Simulation summary

SrMgSbH (P3m1) was studied in hybrid DFT (HSE06), where its E_form equals -0.76 eV atom⁻¹.